DFT results

At the HSE06 with spin–orbit coupling level, an Al0.375Ga0.625As/Al0.9375Ga0.0625As heterostructure on Al0.9375Ga0.0625As(001) shows an electron barrier from the first layer into the second of -0.138 eV, a hole barrier from the first layer into the second of 0.342 eV, a calculated first layer's gap of 1.79 eV and a calculated second layer's gap of 1.99 eV.
At the HSE06 with spin–orbit coupling level, an In0.5625Ga0.4375As/In0.5Al0.4375Ga0.0625As heterostructure on In0.375Al0.625As(001) shows an electron barrier from the first layer into the second of 0.440 eV, a hole barrier from the first layer into the second of 0.275 eV, a calculated first layer's gap of 0.625 eV and a calculated second layer's gap of 1.34 eV.
At the HSE06 with spin–orbit coupling level, an In0.0625Ga0.9375As/In0.4375Al0.4375Ga0.125As heterostructure on GaAs(001) shows an electron barrier from the first layer into the second of 0.137 eV, a hole barrier from the first layer into the second of 0.119 eV, a calculated first layer's gap of 1.19 eV and a calculated second layer's gap of 1.45 eV.
At the HSE06 with spin–orbit coupling level, a Hg0.0625Zn0.9375S0.1875Te0.8125/Hg0.5Mg0.5S0.5625Se0.4375 heterostructure on InP(001) shows an electron barrier from the first layer into the second of -1.03 eV, a hole barrier from the first layer into the second of 1.03 eV, a calculated first layer's gap of 1.73 eV and a calculated second layer's gap of 1.74 eV.
According to HSE06 with spin–orbit coupling, an InP/InAs0.625P0.375 heterostructure on GaAs0.375Sb0.625(001) has an electron barrier from the first layer into the second of -0.289 eV, a hole barrier from the first layer into the second of -0.314 eV, a calculated first layer's gap of 1.29 eV and a calculated second layer's gap of 0.688 eV.
At the HSE06 with spin–orbit coupling level, an AlAs0.25P0.75/AlAs0.5625P0.4375 heterostructure on GaAs(001) shows an electron barrier from the first layer into the second of 0.140 eV, a hole barrier from the first layer into the second of -0.0966 eV, a calculated first layer's gap of 1.87 eV and a calculated second layer's gap of 1.91 eV.
According to HSE06 with spin–orbit coupling, an AlAs0.1875Sb0.8125/Al0.5Ga0.5Sb heterostructure on GaSb(001) has an electron barrier from the first layer into the second of 0.0633 eV, a hole barrier from the first layer into the second of -0.320 eV, a calculated first layer's gap of 1.44 eV and a calculated second layer's gap of 1.18 eV.
At the HSE06 with spin–orbit coupling level, In0.3125Ga0.6875As/GaP0.5Sb0.5 on In0.625Ga0.375P(001) shows an electron barrier from the first layer into the second of 0.725 eV, a hole barrier from the first layer into the second of -0.242 eV, a calculated first layer's gap of 0.840 eV and a calculated second layer's gap of 1.32 eV.